DFT results

## ScPdIn5 (space group P4/mmm), Hf substituting for Sc, 1 in 4
DFT-PBEsol results
density of electronic states g(E) within roughly 0.4 eV on either side of the Fermi level: 0.414 states/eV per atom